Crystal  Symmetry  Method  Density of states within about 0.4 eV of the Fermi level [states/eV per atom]
Cr2GaC MAX phase  P63/mmc  vdW-DF3-opt1  0.904